Calculated properties

When a C atom (in C5H14AlO; bonded to 3 H and C; one of 2 alike) of reacted AlMe2(OiPr) (turned into C5H14AlO (with H from the slab, on O)) on TiN(111), with a full layer of O in the places of the next N, and H on one O in three (coverage 1.08 per nm²) is calculated with RPBE ΔSCF on r2SCAN+rVV10 geometries (remark: not checked against measurements; an idealized termination; other products may be lower; the hole is probably overscreened in this small cell), the core-level C 1s binding-energy shift (relative to C bonded to 3 H and C in gaseous AlMe2(OiPr), after adding the adsorbate-free surface's work function) is -1.09 eV.

We ran DFT (r2SCAN) on a Zn atom (bonded to 4 O at 1.95 to 2.07 Å) in a-InGaZnO (In:Ga:Zn = 1:1:4) (quenched sample no. 3, free of defects) (remark: such values missed their lab check; a learned potential made the glass) and found that its nuclear quadrupole coupling constant C_Q of ⁶⁷Zn is 47.0 MHz and its asymmetry parameter η of the electric field gradient tensor is 0.35.

We ran DFT (r2SCAN) on F_i in amorphous InGaZnO$_4$ generated with a cooling rate of 270 K/ps (site where it relaxes to a fluoride ion in the -1 charge state, F coordinated to Ga (2.06 Å) and In (2.21 Å), Fermi level at the CBM, relative to ½F$_2$) (remark: a learned potential made the glass; not checked against measurements; one site in one model; includes a lasting rearrangement of the glass) and found that its E^f (q = -1) is -3.14 eV.

We ran binary-encounter-Bethe (BEB) theory on Hartree-Fock orbitals with an ωB97M-V threshold on gaseous AsFBr (name: bromofluoroarsenic) (remark: not checked against measurements) and found that its total ionisation cross section σ$_{ion}$ for 10 eV electrons is 0.138 Å², its total ionisation cross section σ$_{ion}$ for 12 eV electrons is 0.404 Å², its total ionisation cross section σ$_{ion}$ for 15 eV electrons is 1.56 Å², its total ionisation cross section σ$_{ion}$ for 20 eV electrons is 3.38 Å², its total ionisation cross section σ$_{ion}$ for 30 eV electrons is 5.86 Å² and its total ionisation cross section σ$_{ion}$ for 50 eV electrons is 7.76 Å².

When dissociation of adsorbed CH$_2$CC into CHCC* and H* on Si-terminated Mo$_5$Si$_3$(110) is calculated with harmonic transition-state theory on rev-vdW-DF2 (remark: this method missed its lab check on barriers), the log10 of the forward rate constant in s⁻¹ at 200 °C is 3.4, the log10 of the forward rate constant in s⁻¹ at 300 °C is 5.2, the log10 of the forward rate constant in s⁻¹ at 400 °C is 6.4 and the log₁₀(k_−1/s⁻¹), reverse step, per site with θ = 1 for each reacting adsorbate, T = 300 °C is 5.0.

When an O atom (bonded to 1 Ga and 2 Zn at 1.81 to 1.94 Å) in amorphous ternary oxide containing gallium and zinc in a mole ratio of 2 to 1 (quenched sample no. 1, free of defects) is calculated with HSE06 on r2SCAN geometries (remark: such values missed their lab check; a learned potential made the glass), the ¹⁷O QCC (C_Q) is 5.28 MHz.

When the gas-phase dissociative electron attachment e⁻ + Mo(NtBu)(OH) → Mo(OH)⁻ + NtBu is calculated with B2GP-PLYP-D3(BJ)//ωB97X-D3(BJ) (remark: not checked against measurements), the thermochemical reaction threshold ΔE(0 K) is 4.56 eV.

We ran r2SCAN-D4//ωB97X-D3(BJ) on the electron-induced cleavage of a free C$_2$F$_5$CH$_2$OH molecule into neutral CF$_3$CF$_2$CH$_2$, the OH⁺ fragment ion and 2 outgoing electrons (parent molecule: 2,2,3,3,3-pentafluoro-1-propanol) and found that its thermochemical reaction threshold ΔE(0 K) is 16.70 eV.

When gaseous GeF(NH2)3⁺ (doublet, cation of: triaminofluorogermane) is calculated with ωB97X-D3(BJ), the widest angle at germanium between two Ge–N bonds is 114 deg.

We ran HISS + transition-state theory with r2SCAN prefactors on an O vacancy holding two H in amorphous In-Ga oxide (In:Ga = 1:5) (averaged over sites) (remark: a learned potential made the glass; not checked against measurements) and found that its lg of the lowest-barrier 2 metal–H → H$_2$ rate in s⁻¹, 0 charge state, 100 °C is -8.9, its lg of the lowest-barrier 2 metal–H → H$_2$ rate in s⁻¹, 0 charge state, 250 °C is -2.5 and its lg of the lowest-barrier 2 metal–H → H$_2$ rate in s⁻¹, 0 charge state, 400 °C is 1.0.

When perovskite SrTiO$_3$:Ba (5 Ba_Sr per 8 f.u.) (one quasi-random cell, stress-free, space group Cm, pseudocubic axes a ≤ b ≤ c, single domain at 0 K and fixed strain) is calculated with DFT (LDA) (remark: the same calculation in r2SCAN+rVV10 missed its lab check; functionals disagree over twofold along one direction; the cell is polar, so this may be a frozen ferroelectric's response; omits the quantum motion that keeps real SrTiO3 non-polar), the mean static dielectric constant ε$_0$ is 190, the total (electronic + ionic) dielectric constant along a is 213, the static relative permittivity along the b axis is 178 and the ε$_c$(0) is 178.

When an O atom (neighbours Zn at 1.90 Å (which has 4 O), Zn at 2.03 Å (4 O), Zn at 2.05 Å (4 O), In at 2.23 Å (6 O); 2.38 Å from the defect) at interstitial H (charge 0; as H on metal; nearest metals Zn at 1.9 Å, Zn at 2.8 Å, Zn at 3.0 Å, In at 3.0 Å and In at 3.1 Å) in amorphous In-Zn oxide (In:Zn = 5:1) is calculated with LAK on r2SCAN geometries (remark: a learned potential made the glass; this form is never the stable one in HSE06), the isotropic ¹⁷O hyperfine constant a$_{iso}$ is -47.6 MHz, the ¹⁷O HFC tensor principal value of least magnitude is -32.2 MHz, the ¹⁷O hyperfine tensor eigenvalue of second-largest magnitude is -32.9 MHz and the largest-magnitude principal value of the ¹⁷O hyperfine tensor is -77.7 MHz.

We ran PBEsol on HSE06 geometries on $\mathrm{Va_{Ga}}$ in beta-gallium(III) oxide [C2/m] (charge +1, spin 1, on the Ga site with 4 O at a mean 1.84 Å, about C1 symmetry, nucleus: Ga with 6 O at 1.91 to 2.08 Å, 1.99 Å from the atom with the most spin) (remark: a lower, rearranged state exists; the state is in doubt; the isotropic part lacks core polarization) and found that its A$_{iso}$(⁶⁹Ga) is -43.6 MHz and its ⁶⁹Ga anisotropic hyperfine parameter b (A∥ = a + 2b) is -0.27 MHz.

When wz-AlN:Ca,Si with 16.7% Ca and 16.7% Si as percentages of all cation sites (stress-free, Al$_{32}$Ca$_8$Si$_8$N$_{48}$ SQS supercell, one configuration) is calculated with DFT (LDA), the clamped static relative permittivity perpendicular to the c axis is 9.48 and the κ$_{33}$ (static, fixed strain) is 11.08.

We ran DFT (r2SCAN) on the N-decorated Σ9 (114)[1$\bar{1}$0] symmetric tilt grain boundary in bcc Mo (boundary loaded with 1.19 solute atoms per nm²) (remark: this method missed its lab check) and found that its min. E$_{seg}$, E(most stable segregation site) − E(most stable site in bulk Mo) is -2.25 eV.

We ran PBEsol + Kubo-Greenwood on V lattice sites left vacant at random in vanadium disilicide [P6$_2$22] (mean over directions with stationary atoms, defect-to-lattice-site ratio 5.8:100, or 17% of the vanadium positions) (remark: not checked against measurements; the host has few or slow carriers, so it may be off severalfold) and found that its residual resistivity ρ$_0$ is 220 μΩ-cm and its residual resistivity per unit defect concentration is 38 μΩ cm per % of sites.

When an O atom (bonded to 1 In, 1 Ga and 1 Zn; 2.63 Å from the defect) at an O vacancy (charge 0; the missing O was bonded to 1 In and 2 Ga; nearest metals Ga at 1.6 Å, In at 1.7 Å, Ga at 2.4 Å, Zn at 2.6 Å and In at 3.4 Å) in amorphous In-Ga-Zn oxide (In:Ga:Zn = 3:1:1) is calculated with HSE06 on r2SCAN geometries (remark: such values missed their lab check; a learned potential made the glass; the sign means little, as η is near 1), the ¹⁷O QCC (C_Q) is -3.74 MHz.

We ran RPBE//rev-vdW-DF2 on Al(iPr-amd) adsorbed on Cu(111) (iPr-amd: N,N'-diisopropylacetamidinate) (remark: the same calculation in rev-vdW-DF2 missed its lab check) and found that its formation energy taking Al(s), CH$_4$(g), NH$_3$(g) and H$_2$(g) as the reference states is 7.34 eV.

When the reaction YCl$_2$Br(g) → YClBr(g) + Cl(g) is calculated with ωB97M-V//ωB97X-D3(BJ) (remark: not checked against measurements), the 0 K bond dissociation energy is 5.35 eV.

When a free-standing (100) film of 6 cation layers cut from polar orthorhombic (Pca21) Hf0.5Zr0.5O2 (polar axis c, Hf and Zr in alternate planes, with 2 HF taken up on each face per 26 Å² cell) is calculated with r2SCAN+rVV10 (remark: not checked against measurements), the mean bond length of F bound to 1 cation (at the polarization's negative face) is 1.98 Å, the mean Bader charge of F bound to 1 cation (at the polarization's negative face) is -0.73 e, the ⟨M–F⟩ bond length of 2-coordinated F at the negative polar (P⁻) termination is 2.14 Å, the average net Bader charge of F with 2 cation neighbors at the P− surface is -0.78 e, the ⟨M–O⟩ bond length of 3-coordinated O at the negative polar (P⁻) termination is 2.13 Å and the average net Bader charge of O with 3 cation neighbors at the P− surface is -1.33 e.

When the transition state for the gas-phase silylation reaction PtCl2(CO)2 + SiH4 → Pt(SiH3)Cl(CO)2 + HCl (singlet PES, step 1/2) is calculated with ωB97X-D3(BJ), the r_Pt–Cl (bond cleaved in the reaction) is 2.44 Å, the Mayer bond order of the reaction's scissile Pt–Cl bond is 0.63, the r_H–Si (bond cleaved in the reaction) is 1.65 Å, the Mayer bond order of the reaction's scissile H–Si bond is 0.63, the distance between the Pt and Si atoms that become bonded in the reaction is 2.62 Å and the bond order (Mayer) of the Pt–Si bond formed on going from reactants to products is 0.35.

We ran PBE0-D3(BJ)//ωB97X-D3(BJ) on the gas-phase dissociation SF6 → SF5 + F (remark: not checked against measurements) and found that its 0 K bond dissociation energy is 4.16 eV.

When Sr-substituted m-phase HfO$_2$ (P21/c) with a Sr cation fraction of 6.25% and a compensating O-vacancy fraction of 3.12% (0% biaxial strain relative to the polar phase's (001) plane, lowest-energy orientation for this phase, one Hf$_{30}$Sr$_2$O$_{62}$ SQS cell) is calculated with DFT-PBEsol (remark: not checked against measurements), the ε$_r$^S (static, mean) is 19.3, the static relative permittivity perpendicular to the film plane, strain held fixed, long axis along the normal and twofold axis lying in the plane is 16.4, the mean electronic dielectric constant is 4.86, the lowest principal low-frequency permittivity at constant strain, electronic plus ionic is 15.8, the median principal value of the static relative permittivity tensor, constant strain is 19.4 and the largest principal low-frequency dielectric constant, clamped (fixed strain) is 22.8.

When Cl_i in a-In-Zn-O (In:Zn = 2:1) (electron chemical potential at the CBM, ½Cl$_2$ as the reservoir) is calculated with DD-PBE0 (remark: a learned potential made the glass; not checked against measurements), the standard deviation of the formation energy over sites, charge state -1 is 0.35 eV.

We ran RPBE-D3//r2SCAN+rVV10 on AlMe3 adsorbed on AlN(0001), with three F for every four top Al atoms (associative (non-dissociative) adsorption at 1.00 nm⁻²) (remark: not checked against measurements; the slab has an unscreened polarization field; a bond of the surface opens) and found that its adsorption energy referenced to ½ (AlMe3)2 is -2.54 eV.

When the aqueous cleavage of the Ge-O bond of Ge(OH)3-OSiH3 (a cluster model of SiGe's oxide) by two HF (microsolvated by 3 additional H2O, c(preassociated etchant) = 1 mol/L, associative path) is calculated with ωB97M-V/C-PCM//B3LYP-D4 (remark: this method missed its lab check), the Gibbs energy of the third reaction intermediate (adduct) minus the summed Gibbs energies of the individual reactants at 25 °C is 16.6 kJ/mol, the relative Gibbs energy of TS4 (hydrogen transfer, 25 °C, separated reactants taken as zero) is 35.2 kJ/mol, the Gibbs free energy change from the separated reactants to the fourth intermediate (an adduct) at 25 °C is 13.5 kJ/mol, the free-energy difference at 25 °C (fifth transition state, with Ge–O cleavage, minus separated reactants) is 26.4 kJ/mol and the Gibbs energy ΔG of the post-reactive complex relative to the reactants at infinite separation (25 °C) is 9.1 kJ/mol.

We ran HSE06+D3(BJ) on a Se vacancy with added F near the interface of amorphous HfO2 on monolayer WSe2 (1.6 Å into the monolayer WSe2 from interface 1) (remark: one site in one model; not checked against measurements) and found that its detachment energy of fluorine as a free atom, with the charge state staying at 0 is 4.12 eV and its binding energy (positive if bound) relative to a free F atom (Fermi level at the VBM of monolayer WSe2) is 4.91 eV.

We ran harmonic transition-state theory on r2SCAN+rVV10//rev-vdW-DF2 on the reaction Mo(NH)* → Mo* + NH* on Mo/N-terminated β-Mo2N(001) (remark: the same calculation in rev-vdW-DF2 missed its lab check on barriers; the program warned about an electronic state; the saddle has no imaginary mode on a rigid slab; the barrier may be too low, as DFT didn't follow the whole path) and found that its log10 of the forward rate constant in s⁻¹ at 200 °C is 2.9, its log10 of the forward rate constant in s⁻¹ at 300 °C is 4.5 and its log10 of the forward rate constant in s⁻¹ at 400 °C is 5.6.

We ran ωB97X-D3(BJ) on gaseous WO3⁻ (doublet, anion of: tungsten trioxide) and found that its zero point energy (ZPE) is 0.223 eV.

When SiH$_3$F(a) → SiH$_3$(a) + F(a) on the Rh(111) facet is calculated with RPBE//rev-vdW-DF2 (remark: it probably has a faster way to split; only an estimate, as no saddle converged; a reactant or product has no intact minimum), the transition-state energy referenced to the vapor-phase reactant is 0.11 eV.

We ran HSE06 (partly with r2SCAN force constants) + T-matrix and Boltzmann transport on $\mathrm{Ni_{Sn}}$ in cassiterite (stannic oxide) (charge state 0, 1×10²⁰ defects per cm³) (remark: the same calculation in r2SCAN missed its lab check) and found that its average mass-only phonon-defect scattering rate at 1.5 THz is 0.19 ns⁻¹, its average mass-only phonon-defect scattering rate at 2 THz is 0.65 ns⁻¹, its average mass-only phonon-defect scattering rate at 3 THz is 4.1 ns⁻¹, its average mass-only phonon-defect scattering rate at 4 THz is 20 ns⁻¹, its average mass-only phonon-defect scattering rate at 6 THz is 40 ns⁻¹ and its average mass-only phonon-defect scattering rate at 8 THz is 29 ns⁻¹.

We ran HSE06 on r2SCAN+rVV10 geometries on a free-standing TiO$_2$(110) thin film (rutile, P42/mnm, 4 cation layers) (unpassivated) (remark: this method missed its lab check; the k-mesh can miss a band edge) and found that its IP (bulk VBM, average of both sides) is 8.21 eV.